DFT results

DFT-r2SCAN gives Al₆ZnTi (P4/mmm, No. 123) a shear modulus μ of 43 GPa and a Young modulus of 112 GPa.
DFT-r2SCAN gives CuBe2AlSe4 (I-4) a shear modulus μ of 43 GPa and a Young modulus of 108 GPa.
r2SCAN+rVV10 predicts that barium iodate (P2₁/c, No. 14) has a shear modulus μ of 13.1 GPa and a Young modulus of 33.2 GPa.
DFT-r2SCAN predicts that NdAsSe (Pnma, No. 62) has a shear modulus μ of 49 GPa and a Young modulus of 121 GPa.